First-principles data

Q: What does r²SCAN give for ZnGa4As4S [R3m]?
A: The formation energy from the elements is -0.5 eV atom⁻¹.